When the (10-10) face of PbSc2 (space group P6_3/mmc, no. 194) (17.8 Å thick) is calculated with DFT-LDA, the density of states within about 0.2 eV of the Fermi level is 1.601 states/eV per atom. When the (11-20) face of MoN2Nb (space group P-6m2, no. 187) (7.3 Å thick) is calculated with GGA-PBEsol, the density of states within about 0.2 eV of the Fermi level is 0.411 states/eV per atom. We ran r2SCAN+rVV10 on the (11-20) face of nickel trialuminide (space group R-3m, no. 166) (8.6 Å thick) and found that its density of states within about 0.2 eV of the Fermi level is 0.424 states/eV per atom. When the (010) face of AgAl3TaTi (space group Amm2, no. 38) (8.0 Å thick) is calculated with GGA-PBE, the density of states within about 0.2 eV of the Fermi level is 0.583 states/eV per atom. We ran PW91 on the (001) face of ordered W0.6Mo0.4 (space group C2/m, no. 12) (5.0 Å thick) and found that its density of states within about 0.2 eV of the Fermi level is 0.985 states/eV per atom. When the (110) face of ordered Zr0.5Ti0.5N (space group P4/mmm, no. 123) (6.7 Å thick) is calculated with GGA-PBEsol, the density of states within about 0.2 eV of the Fermi level is 0.445 states/eV per atom. When the (110) surface of Li2AgGe (space group Fm-3m) (6.6 Å film) is calculated with GGA-PBEsol, the density of states within about 0.2 eV of the Fermi level is 0.386 states/eV per atom. We ran GGA-PBE on a (001) thin film of GeSi5Ta3 (~13 Å slab cut parallel to the {0001} planes of the hexagonal parent structure) and found that its density of states within about 0.2 eV of the Fermi level is 0.632 states/eV per atom. We ran rev-vdW-DF2 on a sheet of NbWMoS6 (space group Cm) (1 layer) and found that its density of states within about 0.2 eV of the Fermi level is 0.340 states/eV per atom. We ran GGA-PBE on the (001) face of AuIn4 (space group Ccce, no. 68) (12.8 Å thick) and found that its density of states within about 0.2 eV of the Fermi level is 0.455 states/eV per atom. When a (100) thin film of Au3Na2 (thickness ≈ 7 Å, Pd substituted for the outermost Au) is calculated with GGA-PBEsol (remark: doubtful), the density of states within about 0.2 eV of the Fermi level is 0.540 states/eV per atom. When ThSi2-type barium digermanide (space group I4_1/amd, no. 141) is calculated with PW91, the density of states within about 0.2 eV of the Fermi level is 0.374 states/eV per atom. We ran PBE+D3(BJ) on a 2D form of HfS4V (space group P2/m, no. 10) (2 ML) and found that its density of states within about 0.2 eV of the Fermi level is 0.450 states/eV per atom, its spin polarisation near the Fermi level is 91.75 % and its largest spin moment on one atom is 1.021 μB. We ran WC on a 2D form of ReS6Se2W3 (space group Cm, no. 8) (2 ML) and found that its density of states within about 0.2 eV of the Fermi level is 0.349 states/eV per atom. We ran GGA-PBEsol on the (11-20) face of Cd3SSe2 (space group P-3m1, no. 164) (5.9 Å thick) and found that its density of states within about 0.2 eV of the Fermi level is 0.344 states/eV per atom. We ran GGA-PBEsol on the (11-20) face of InS2Ta (space group P-6m2, no. 187) (6.6 Å thick) and found that its density of states within about 0.2 eV of the Fermi level is 0.333 states/eV per atom. We ran DFT-LDA on the (001) surface of rock-salt HfC (space group Fm-3m) (20.7 Å film) and found that its density of states within about 0.2 eV of the Fermi level is 0.120 states/eV per atom. When the (001) face of AuGa (space group Pnma, no. 62) (9.7 Å thick) is calculated with GGA-PBE, the density of states within about 0.2 eV of the Fermi level is 0.366 states/eV per atom. When the (100) face of C54 titanium digermanide (3.7 Å thick) is calculated with r²SCAN, the density of states within about 0.2 eV of the Fermi level is 0.615 states/eV per atom. We ran DFT-LDA on the (010) face of CoPW (space group Pnma, no. 62) (7.5 Å thick) and found that its density of states within about 0.2 eV of the Fermi level is 0.993 states/eV per atom. We ran GGA-PBE on the (110) face of Cu3Ni (space group Pmmm, no. 47) (8.3 Å thick) (remark: doubtful) and found that its density of states within about 0.2 eV of the Fermi level is 0.625 states/eV per atom. We ran GGA-PBE on a (111) thin film of In3Y (approximately 11 Å thick) (remark: doubtful) and found that its density of states within about 0.2 eV of the Fermi level is 0.523 states/eV per atom. We ran revPBE on the (110) face of gamma''-iron mononitride (7.5 Å thick) (remark: doubtful) and found that its density of states within about 0.2 eV of the Fermi level is 0.623 states/eV per atom. When the (001) face of N3Ti2V (space group I4/mmm, no. 139) (12.5 Å thick) is calculated with GGA-PBEsol, the density of states within about 0.2 eV of the Fermi level is 0.525 states/eV per atom.